Computed values

Compound  Space group  Case  Method  Remark  Surface energy [J/m2]
orthorhombic zirconium platinum silicide (Zr2PtSi2)  Immm  (1 0 0) face, 3.8-Å-thick slab  PET-MAD-S 1.6 (machine-learned potential)  -  2.40
cotunnite-type MnF2 (0 0 1)  Pnma  3.4-Å-thick slab  DFT-r2SCAN  not the ground state  0.17
monoclinic palladium gold telluride (Pd8Au2Te)  C2/m  (1 0 0) face, 6.9-Å-thick slab  DFT-PBEsol  -  1.78
orthorhombic intermetallic Mn5FeCo6 (0 1 0)  Cmmm  17.9-Å-thick slab  MEAM (force field)  -  1.71
orthorhombic cesium sodium platinum arsenide (CsNaPtAs2)  Cmcm  (1 0 0) face, 13.6-Å-thick slab  DFT-HSE06  -  0.31
orthorhombic zinc oxide (ZnO)  Pnma  (0 0 1) face, 13.0-Å-thick slab  DFT-PBEsol  -  0.62
rhombohedral barium nickel silicide (BaNi2Si)  R-3m  (11-20) face, 12.0-Å-thick slab  DFT-PBEsol  -  1.14
AgCuIn2Te4  I-42m  (100) surface, 15.8 Å film  DFT (LDA)  doubtful: it includes the strain energy of another functional's geometry  0.85
tetragonal intermetallic TiAu4 (1 0 1)  I4/m  6.7-Å-thick slab  DFT-r2SCAN  -  1.53
trigonal CaMg2PBi (11-20)  P3m1  4.5-Å-thick slab  DFT-r2SCAN  -  0.61
tetragonal intermetallic ZrPd2Ag (1 1 0)  P4/mmm  4.8-Å-thick slab  SevenNet-0 (machine-learned potential)  -  1.04
monoclinic tin bismuth selenide (SnBiSe3)  P21/m  (0 1 0) face, 8.1-Å-thick slab  WC  doubtful: it includes the strain energy of another functional's geometry  0.42
MgWRh2  P4/mmm  (110) surface, 10.1 Å film  DFT-HSE06  doubtful: it includes the strain energy of another functional's geometry  2.02
rhombohedral ordered ScP0.5As0.5 (11-20)  R-3m  9.4-Å-thick slab  MACE-MPA-0 (machine-learned potential)  -  1.42
hexagonal silver fluoride (AgF)  P63/mmc  (10-10) face, 7.9-Å-thick slab  r2SCAN+SOC  -  0.44
MnPdS2  R-3m  (11-20) surface, 6.2 Å film  DFT-HSE06  doubtful: it includes the strain energy of another functional's geometry  0.32
orthorhombic zirconium molybdenum silicide (ZrMoSi)  Pnma  (0 1 0) face, 7.0-Å-thick slab  mBEEF  doubtful: it includes the strain energy of another functional's geometry  2.47
tetragonal intermetallic BaPd2Au4 (1 0 1)  I4/mmm  12.9-Å-thick slab  DFT-PBEsol  -  1.16
cubic intermetallic TiPdNiAl (1 1 0)  F-43m  8.5-Å-thick slab  DFT-PBEsol  -  1.80
orthorhombic silver selenide (Ag2Se)  Pnma  (1 0 0) face, 10.5-Å-thick slab  PET-OMAD-S (machine-learned potential)  doubtful: the cells may differ in a second way, such as a distortion that only some of them made, so their differences needn't come from the stated change  0.18
monoclinic Ca2AlGeAs (0 1 0)  P21/m  8.5-Å-thick slab  DFT-r2SCAN  -  0.89
rhombohedral ordered In0.8Ga0.2Te0.6Se0.4 (0 1 0)  R3m  8.4-Å-thick slab  DFT-HSE06  doubtful: it includes the strain energy of another functional's geometry  0.12
rhombohedral intermetallic BaMgAgGa (11-20)  R3m  7.0-Å-thick slab  DFT-PBEsol  -  0.71
trigonal ordered Ga0.5Al0.5As (11-20)  P-3m1  7.5-Å-thick slab  DFT-HSE06  doubtful: it includes the strain energy of another functional's geometry  0.27